Simulation summary

crystal, system, theory, remark, result
non-crystalline SiO2 with 4.1 surface OH groups per square nanometer, "reaction [C8H11O2Si]* + Mo(CO)6 → [C8H11O2Si]Mo(CO)5* + CO at a full inhibitor layer of trimethoxy(phenyl)silane (bound by SiPh(OMe)3 + H* → SiC8H11O2* + CH4O; 2.1 per nm²), less one molecule per cell,, 1.45 nm² supercell", r²SCAN+rVV10, not checked against measurements; one patch of a glass that a learned potential made; the reference layer relaxed to a lower form; the slab has a lower form, "TS energy relative to separated reactants 0.91 eV; activation barrier from the adsorbed state 1.64 eV; reaction energy to the adsorbed products, relative to the separated reactants 0.41 eV; net reaction energy with reactants and products at infinite separation 0.59 eV"
bare (0001) face of ruthenium, "reaction MoO2Cl2 → MoOCl2* + O* at a full inhibitor layer of butanethiol (bound by BuSH → C4H9S* + ½ H2; 5.7 per nm²), less one molecule per cell,, 1.57 nm² supercell", optB88-vdW//r²SCAN+rVV10, "not checked against measurements; the inhibitors move aside, over an unknown barrier; the top may be a constrained point on the way into the layer", "TS energy relative to separated reactants -0.54 eV; transition-state energy difference between the inhibited and uninhibited surfaces (inhibited − uninhibited, each at its best site) 1.93 eV"
amorphous Si3N4 with 4.3×10¹⁴ cm⁻² NH2 and 4.3×10¹⁴ cm⁻² NH, "reaction [C5HF6O2]* + RuO4 → [C5HF6O2]O2RuO2* at a full inhibitor layer of hexafluoroacetylacetone (enol) (bound by Hhfac + NH2* → C5HO2F6* + NH3; 1.7 per nm²), 1.16 nm² supercell", rev-vdW-DF2//r²SCAN+rVV10, not checked against measurements; its edge-sharing tetrahedra may be unusually reactive; one patch of a glass that a learned potential made; the slab has a lower form, TS energy relative to separated reactants 0.12 eV; activation barrier from the adsorbed state 0.47 eV
bare W(110), "reaction Mo(cht)(CO)3 → Mo(cht)(CO)3* (between the inhibitors; Mo(cht)(CO)3 = tricarbonyl(cycloheptatriene)molybdenum) at a full inhibitor layer of bis(dimethylamino)dimethylsilane (bound by SiMe2(NMe2)2 → SiC4H12N* + C2H6N*; 1.3 per nm²), 1.48 nm² cell", rev-vdW-DF2//r²SCAN+rVV10, "not checked against measurements; the inhibitors move aside, over an unknown barrier; the top may be a constrained point on the way into the layer", TS energy relative to separated reactants 1.42 eV; activation barrier from the adsorbed state 1.93 eV